Computed values

compound, symmetry, system, theory, force from third-order IFCs as % of that from second-order IFCs at classical thermal displacements, four-phonon percentage of the total scattering rate of heat-carrying phonons, percentage of κ_lat carried by phonon coherences
MgHgSn2P4, I-4, at a temperature of 300 K, r2SCAN+rVV10, 18, 21, 1
MnS2, P-3m1, at a temperature of 600 K, r2SCAN+rVV10, 23, 18, 0.00
Sr3FeN3, P63/m, at 300 K, r2SCAN, 20, 6, 4
Y2GeO5, Pnma, at 300 K, r2SCAN, 14, 3, 6